Simulation summary

Tc on Si's site in α-quartz SiO2 (space group P3221) (charge 0, spin 1/2, about C2 symmetry, nucleus: O with 2 Si at 1.61 to 1.62 Å, 3.44 Å from the atom with the most spin, mean of 2 alike) was studied in HSE (remark: the ground state is unsure), where its principal ¹⁷O hyperfine value (smallest in size) equals 0.04 MHz, its principal ¹⁷O hyperfine value (middle in size) equals -0.10 MHz, its principal ¹⁷O hyperfine value (largest in size) equals -0.84 MHz and its core-polarization part of the isotropic ¹⁷O hyperfine coupling equals 0.04 MHz.

the reaction HI* → H* + I* on Al/Cu-terminated η2-CuAl(001) (axes b < c < a) was studied in RPBE//rev-vdW-DF2 (remark: the saddle is mainly another motion than the bond's breaking), where its activation barrier from the adsorbed reactant equals 0.05 eV and its energy of the transition state relative to the gas-phase reactant equals 0.07 eV.

The reaction Ge-O + CH3OH → Ge-OCH3 + H-O of one molecule with one Ge-O bond in glassy GeO₂ (at one 1.77 Å Ge–O bond picked for a low product, with the attacked Ge bonded to 4 O, and the leaving O to 2 Ge at 111° to the bond, with the molecule next to it before reaction) was studied in r²SCAN+rVV10 (remark: a learned potential made the glass; other bonds change too), where its Bader charge of the attacked Ge equals 2.55 e, its Bader charge of the leaving O equals -1.20 e, its Bader charge of the molecule's O equals -1.22 e and its Bader charge of the transferred H equals 0.67 e.

Within r²SCAN, an O atom (bonded to 2 Ga and 1 Zn; 2.54 Å from the defect) at interstitial H (charge -1; as H on metal; nearest metals Ga at 1.7 Å, Ga at 1.9 Å, Ga at 2.8 Å, Ga at 2.9 Å and In at 3.3 Å) in amorphous phase of In-Ga-Zn-O with 3:2:1 cation stoichiometry (remark: not checked against measurements; a learned potential made the glass; usually not the lowest form at this charge; without the cell's charged background, about 0.2 eV higher per unit of positive charge; with the core hole its sign may differ) is found to have an initial-state O 1s binding-energy shift (relative to its element's mean in the defect-free film) of 0.11 eV and an initial-state O 1s binding-energy shift (relative to the same atom without the defect) of -0.18 eV.

Within ωB97X-D3(BJ), the transition state of the gas-phase ligand exchange SiH(CH3)2(N(CH3)2) + SiH4 → SiH2(CH3)(N(CH3)2) + SiH3CH3 (singlet-state reaction) is found to have a magnitude of the imaginary frequency of 432 cm-1, a Si-Si distance (additional bond between the two reactants) of 2.59 Å, a Si-Si Mayer bond order (additional bond between the two reactants) of 0.30 and a total Hirshfeld charge on the first reactant's atoms of 0.08 e.

the abstraction reaction ScBr₃ + SiCl₃ → ScBr₂ + SiBrCl₃ in the gas phase was studied in r²SCAN-D4//ωB97X-D3(BJ) (remark: the same calculation in ωB97M-V missed its lab check on transition metals' reaction enthalpies), where its reaction enthalpy at 298 K equals 79.8 kJ/mol.

Within DD-r²SCAN, W on In's site in zinc-blende InP (space group F-43m) (in its lowest form at each charge) is found to have a relaxation volume (charge +1, Fermi level at the valence band top) of -7.2 Å³, a relaxation volume (charge +1, Fermi level at the conduction band bottom) of 6.9 Å³, a slope of the formation energy with tensile biaxial strain in the (001) plane (charge +1, Fermi level at the valence band top) of 29 meV/% and a slope of the formation energy with tensile strain under uniaxial stress along [110] (charge +1, Fermi level at the valence band top) of 14 meV/%.

An interstitial magnesium atom in Bi₃SbTe₆ (space group R-3m, #166) (alloy with ordered site occupancies) was studied in DD-RSH-CAM (remark: a further charge may be stable; a lower state may be missing; this method missed its lab check), where its highest stable charge equals 2 e and its lowest stable charge equals 0.00 e.

The solute Sb on the (111) surface of Cu (space group Fm-3m) (unreconstructed, with the B step (close-packed, with a triangular microfacet), on the vicinal (332) surface with terraces 11.7 Å wide, one Sb per 7.6 Å of step, with Sb in place of a step-edge Cu atom) was studied in GGA-PBEsol, where its height above the unrelaxed step edge equals 0.24 Å, its offset from the unrelaxed step edge towards the lower terrace equals 0.09 Å and its shortest Sb-Cu distance equals 2.60 Å.

An O atom (bonded to 2 In and 2 Zn; 3.05 Å from the defect) at interstitial H (charge +1; as a hydroxyl; nearest metals Zn at 2.3 Å, In at 2.6 Å, In at 2.7 Å, In at 2.8 Å and In at 3.0 Å) in amorphous oxide of In and Zn in the atomic ratio 2:1 was studied in HSE06 on r²SCAN geometries (remark: such values missed their lab check; a learned potential made the glass), where its quadrupole coupling C_Q of ¹⁷O equals -3.43 MHz.

CoCl₂ on Al/Co-terminated CoAl(110) with 5.5 preadsorbed C₂H₅ per nm² (supercell area of 0.91 nm²) was studied in optB88-vdW//rev-vdW-DF2 (remark: the same calculation in rev-vdW-DF2 missed its lab check on clean surfaces; the layer rearranges into a higher form than its reference, and a lower one may exist; it may split as it lands; the search may have missed a lower arrangement of the layer), where its change in adsorption energy from the clean surface (positive if weaker) equals 1.04 eV.

An In atom (bonded to 6 O; 3.93 Å from the defect) at an O vacancy (charge +2; the missing O was bonded to 1 In and 2 Zn; nearest metals Zn at 2.0 Å, In at 2.1 Å, Zn at 2.4 Å, Zn at 3.4 Å and Zn at 3.4 Å) in amorphous oxide of In and Zn in the atomic ratio 1:1 was studied in r²SCAN (remark: such values missed their lab check, which had only other elements; a learned potential made the glass; includes a lasting rearrangement of the glass; the sign means little, as η is near 1), where its quadrupole coupling C_Q of ¹¹⁵In equals 114 MHz and its field-gradient asymmetry η equals 0.99.

Within r²SCAN, a substitutional zirconium impurity at the hafnium site adjacent to a substitutional aluminum impurity at the hafnium site in monoclinic hafnium dioxide (charge state -1) (remark: such values missed their lab check) is found to have an initial-state O 1s binding-energy shift from the perfect crystal (one atom 3.1 Å from the defect's centre) of -0.48 eV, an initial-state O 1s binding-energy shift from the perfect crystal (one atom 3.2 Å from the defect's centre) of -0.88 eV, an initial-state O 1s binding-energy shift from the perfect crystal (one atom 3.5 Å from the defect's centre) of -0.46 eV, an initial-state O 1s binding-energy shift from the perfect crystal (one atom 3.8 Å from the defect's centre) of -0.18 eV, an initial-state O 1s binding-energy shift from the perfect crystal (one atom 3.9 Å from the defect's centre) of -0.34 eV and an initial-state O 1s binding-energy shift from the perfect crystal (one atom 4.1 Å from the defect's centre) of -0.22 eV.

the gas-phase protolysis Pt(CH3)CpF2 + HF → PtCpF3 + CH4 was studied in ωB97M-V//ωB97X-D3(BJ) (remark: this method missed its lab check on activation energies), where its activation enthalpy at 298 K (from separated reactants, singlet path) equals 212.9 kJ/mol.

Si on Al's site near the interface of amorphous Al2O3 on amorphous InGaZnO4 (0.9 Å into the amorphous Al2O3 from interface 1, at a site bonded to 4 O) was studied in HISS (remark: one site in one model; shallow levels aren't counted), where its stable charge across the gap of amorphous InGaZnO4 equals 1 e.

gas-phase ligand exchange between ZrHCl₃ and BH₃ to form ZrH₂Cl₂ and BH₂Cl was studied in ωB97X-D3(BJ), where its Zr-H distance (new bond in the first product) equals 1.83 Å, its Zr-H Mayer bond order (new bond in the first product) equals 0.97 and its Hirshfeld charge on the Zr in the first product equals 0.67 e.

atomic H adsorbed on Al/Sc-terminated Al₃Sc(111) precovered with 8.6 CH₃ per nm² (supercell area of 1.16 nm²) was studied in rev-vdW-DF2 (remark: this method missed its lab check on clean surfaces), where its formation energy (against H2(g)) equals -0.30 eV and its change in adsorption energy from the clean surface (positive if weaker) equals 0.13 eV.

Within r²SCAN+rVV10, one H2O molecule in glassy ZrSiO₄ (at one cell's bottleneck, in a ring of 2 Zr, 4 Si and 6 O atoms, centred 2.05 Å from the nearest atom of the undisturbed glass, closest contact H to O 1.90 Å, at the transition state) (remark: a learned potential made the glass; bonds of the glass change; for the intact gas, which may also react with the glass; one of the path's saddles is unconfirmed, so the barrier may be too low; a lower path may be missing) is found to have a harmonic wavenumber of the guest with the glass held still (7th highest mode) of 380 cm-1 and a harmonic wavenumber of the guest with the glass held still (8th highest mode) of 270 cm-1.

Within RPBE, Ar bound to a monovacancy in cobalt (space group Fm-3m, #225) (ferromagnetic, Ar with 12 Co neighbors) is found to have a shortest Ar-Co distance of 2.67 Å and a distance of Ar from the nearest ideal Co site (a vacated one) of 0.00 Å.

Within RPBE//rev-vdW-DF2, the dissociation of adsorbed CH₃CH₂I into adsorbed CH₂CH₂I and H on CO-precovered Rh(111) (9.9 CO per nm²) (supercell area of 1.01 nm²) (remark: not checked against measurements) is found to have a reaction energy (each species adsorbed separately) of 1.51 eV.

Within PBEsol ΔSCF on r²SCAN+rVV10 geometries, an S atom (bonded to 4 Ta of the surface) of reacted H2S (split into S (on Ta) and 2 × H (on Ta)) on clean Ta(110) (surface coverage 0.81 nm⁻²) (remark: other products may be lower) is found to have a core-level S 2p3/2 binding energy (from the Fermi level, calibrated to one measured line) of 161.63 eV.

Within r²SCAN, an interstitial fluorine atom adjacent to an interstitial fluorine atom in wurtzite gallium(III) nitride (space group P6₃mc, #186) (charge -2, Cs symmetry, further mode above the host's phonon bands: the 3rd highest of 4, largest on an N with 4 Ga as neighbours) is found to have a harmonic wavenumber of 779 cm-1.

Within HSE06 on r²SCAN geometries, an O atom (bonded to 2 In, 1 Ga and 1 Zn; 2.53 Å from the defect) at an O vacancy holding one H (charge -1; as H on metal; the missing O was bonded to 2 In and 1 Zn; nearest metals In at 1.8 Å, In at 1.9 Å, Zn at 2.2 Å, Ga at 2.8 Å and Ga at 3.0 Å) in non-crystalline InGaZnO₄ (remark: such values missed their lab check; a learned potential made the glass; the structure isn't a minimum in HSE06; it may ionize in a larger cell; metals trap two of the electrons, and in HSE06 such forms are almost never as stable as charge +1) is found to have a quadrupole coupling C_Q of ¹⁷O of 2.97 MHz.

Within HSE, a V_O–F pair near the Al₂O₃/GaN(0001) heterointerface (1.1 Å deep in a-Al₂O₃ on Ga-face GaN (0001), interface 1) (remark: one site in one model; one charge is only metastable; includes a wider rearrangement of the stack; this method missed its lab check) is found to have a transition level above valence band of GaN (+1/0) of 3.48 eV.

Within r²SCAN-D4//ωB97X-D3(BJ), an intermediate of the gas-phase ligand exchange Rh(EtCp)(CO)2 + Al(CH3)3 → Rh(CH3)(CO)2 + Al(EtCp)(CH3)2 (singlet spin state, old bonds retained alongside the new) (remark: not checked against measurements) is found to have an enthalpy at 298 K relative to the separated reactants of 14.4 kJ/mol.

Within HSE, a regular As-As bond with added NH near the interface of Al2O3 on As-terminated In0.5Ga0.5As(001) (1.2 Å deep in In₀.₅Ga₀.₅As, interface 1, top As-terminated In₀.₅Ga₀.₅As(001)/Al₂O₃ interface) (remark: one site in one model; a lower structure may be missing; the passivant doesn't stay bonded at the defect; includes a wider rearrangement of the stack; not checked against measurements) is found to have a binding energy (positive if bound) relative to a free NH radical (charge +2 before and after) of 3.51 eV.

CH₂CH₂I on Ir(111) with 7.8 preadsorbed Cl atoms per nm² (supercell area of 1.03 nm²) was studied in rev-vdW-DF2 (remark: the search may have missed a lower arrangement of the layer), where its shortest bond from adsorbate C to surface Ir equals 2.16 Å, its longest C-H bond length within the adsorbate equals 1.10 Å, its C-C bond length within the adsorbate equals 1.50 Å and its C-I bond length within the adsorbate equals 2.20 Å.

gaseous SeH(NHtBu)⁺ (doublet, cation of: (tert-butylamido)hydridoselenium) was studied in ωB97X-D3(BJ) (remark: the ion is at best metastable), where its zero-point energy equals 4.007 eV.

Within r²SCAN+rVV10//rev-vdW-DF2, the reaction Al(CH3CH(CH2)CH3)3* → Al(CH3CH(CH2)CH3)2* + CH3CH(CH2)CH3* on Al-terminated RuAl(100) precovered with 1.9 (EtCp) per nm² (supercell area of 1.61 nm²) (remark: the same calculation in rev-vdW-DF2 missed its lab check on clean surfaces' barriers; the layer rearranges into a lower form than its reference; counts from the reactant's rearranged layer; the top may be too high, as its layer is in a higher form than the reactant's; the search may have missed a lower arrangement of the layer) is found to have an activation barrier from the adsorbed reactant of 1.14 eV.

Cleavage on the (10-10) plane of BN (space group P63mc) (wurtzite structure, cut between atomic planes 1.47 Å apart, with B and N outermost on both sides) was studied in PBEsol on rescaled r²SCAN geometries (remark: not checked against measurements), where its relaxed work of separation (both faces together, in the 1×1 cell) equals 4.55 J/m², its rigid work of separation (both faces together, unrelaxed) equals 8.36 J/m² and its peak traction (in rigid separation, estimated at r2SCAN's peak opening) equals 83.1 GPa.

Within r²SCAN, Pd on C's site in 4H-SiC (space group P63mc) (4H polytype, hexagonal (h) C site, neutral) is found to have an on-site force constant of Pd (softest direction) of 14.3 eV/Å², an on-site force constant of Pd (intermediate direction) of 15.3 eV/Å² and an on-site force constant of Pd (stiffest direction) of 23.7 eV/Å².

Within HSE, Y on Zr's site next to interstitial H in HfZrO4 (space group Pc) (net spin 1 μB at charge -1 and 0 μB at charge -2, in a metastable form at charge -1) (remark: one charge is never the lowest (negative U); the host also self-traps holes; such values missed their lab check) is found to have an emission width at 0 K (hole capture at charge -2) of 0.49 eV.